First-principles data

Formula & Method & Remark & Result \\
\hline
Si$_{0.03125}$Ge$_{0.96875}$–GaAs$_{0.375}$P$_{0.375}$Sb$_{0.25}$ heterointerface on a (110) Ge substrate & HSE06 + spin-orbit coupling & - & valence band lineup (first layer measured from the second layer) 0.364 eV; calculated band gap of the first layer 0.724 eV; calculated band gap of the second layer 1.331 eV \\
Ge/In0.5Al0.1875Ga0.3125P on Ge(110) & HSE06 + spin-orbit coupling & - & valence band lineup (first layer measured from the second layer) 1.131 eV; calculated band gap of the first layer 0.716 eV; calculated band gap of the second layer 2.153 eV \\
La0.5Y0.5InO3/Sr0.5Pb0.5HfO3 on Sr0.5Pb0.5HfO3(001) & a dielectric-dependent hybrid + spin-orbit coupling & - & valence band lineup (first layer measured from the second layer) -0.574 eV; calculated band gap of the first layer 4.721 eV; calculated band gap of the second layer 4.271 eV \\
KTaO$_{3}$–SrTiO$_{3}$ heterointerface on a (001) SrTiO$_{3}$ substrate & a dielectric-dependent hybrid + spin-orbit coupling & - & valence band lineup (first layer measured from the second layer) -0.529 eV; calculated band gap of the first layer 3.854 eV; calculated band gap of the second layer 3.447 eV \\
PbHfO$_{3}$–Ca$_{0.5}$Pb$_{0.5}$Zr$_{0.75}$Hf$_{0.25}$O$_{3}$ heterointerface on a (001) PrScO$_{3}$ substrate & a dielectric-dependent hybrid + spin-orbit coupling & - & valence band lineup (first layer measured from the second layer) -0.224 eV; calculated band gap of the first layer 3.424 eV; calculated band gap of the second layer 4.422 eV \\
Ge–Al$_{0.1875}$Ga$_{0.8125}$As$_{0.75}$P$_{0.25}$ heterointerface on a (110) Ge substrate & HSE06 + spin-orbit coupling & - & valence band lineup (first layer measured from the second layer) 0.777 eV; calculated band gap of the first layer 0.716 eV; calculated band gap of the second layer 1.697 eV \\
Al0.5625Ga0.4375As/Hg0.5Zn0.5S on Al0.5625Ga0.4375As(110) & HSE06 + spin-orbit coupling & - & valence band lineup (first layer measured from the second layer) 0.777 eV; calculated band gap of the first layer 1.957 eV; calculated band gap of the second layer 1.564 eV \\
β-In0.25Ga1.75O3/β-Al0.25In0.5Ga1.25O3 on β-In0.25Ga1.75O3(001) & a dielectric-dependent hybrid + spin-orbit coupling & this method failed a lab check: barrier for holes & valence band lineup (first layer measured from the second layer) -0.137 eV \\
β-Al$_{1.25}$In$_{0.5}$Ga$_{0.25}$O$_{3}$–β-Al$_{0.25}$In$_{0.25}$Ga$_{1.5}$O$_{3}$ heterointerface on a (010) β-Al$_{1.25}$In$_{0.5}$Ga$_{0.25}$O$_{3}$ substrate & a dielectric-dependent hybrid + spin-orbit coupling & this method failed a lab check: barrier for holes & valence band lineup (first layer measured from the second layer) -0.199 eV \\
In0.0625Al0.5Ga0.4375N/Al0.25Ga0.75N on GaN(0001) & HSE06 + spin-orbit coupling & this method failed a lab check: barrier for holes & valence band lineup (first layer measured from the second layer) -0.032 eV \\
β-Al$_{0.25}$Ga$_{1.75}$O$_{3}$–β-Al$_{0.5}$In$_{0.25}$Ga$_{1.25}$O$_{3}$ heterointerface on a ($\bar{2}$01) β-Ga$_{2}$O$_{3}$ substrate & a dielectric-dependent hybrid + spin-orbit coupling & this method failed a lab check: barrier for holes & valence band lineup (first layer measured from the second layer) -0.160 eV \\
Al$_{0.6875}$Ga$_{0.3125}$As–ZnSe heterointerface on a (110) Ge substrate & HSE06 + spin-orbit coupling & - & valence band lineup (first layer measured from the second layer) 0.664 eV; calculated band gap of the first layer 1.948 eV; calculated band gap of the second layer 2.319 eV \\